Calculated properties

La₂S₃ (#167) by r2SCAN+rVV10 → dNN(La–S) 2.85 Å
BaMnF6 (R-3) by r2SCAN+U → dNN(Mn–F) 1.81 Å, dNN(Ba–F) 2.70 Å
Y3Ni2Sn7 (Cmmm) by DFT (r2SCAN) → dNN(Ni–Sn) 2.44 Å, dNN(Y–Sn) 3.20 Å
HfRu₂Zn (#123) by DFT (r2SCAN) → dNN(Ru–Zn) 2.65 Å, dNN(Hf–Ru) 2.76 Å